Q: What does r2SCAN give for Mn4Fe3B4 in P-4m2?
A: The epitaxial strain on MgO(001) at the optimal symmetry-conserving lattice match is 1.7 %, the minimum coincidence cell area A_min on MgO(001) for misfit up to 2% is 9 Å², the in-plane strain for the best simple symmetry-conserving match to (001)-oriented MgO is 1.7 % and the epitaxial strain on MgO(001) (best simple match) is 1.7 %.